According to r²SCAN+rVV10, a free-standing (100) film of 6 cation layers cut from non-polar orthorhombic (Pbcn) Hf0.5Zr0.5O2 (indexed on a 4.9 × 5.7 × 5.2 Å cell, Hf and Zr in alternate planes, at -3% biaxial strain, bare) (remark: not checked against measurements) has an in-plane normal stress of the equally strained bulk along the 5.05 Å lattice vector (positive in tension) of -5.02 GPa, a transverse in-plane stress in an equally strained bulk crystal (⊥ to the cell's 5.05 Å side, tension taken as positive) of -0.14 GPa and an absolute in-plane shear stress of the equally strained bulk along the 5.05 Å lattice vector of 0.00 GPa.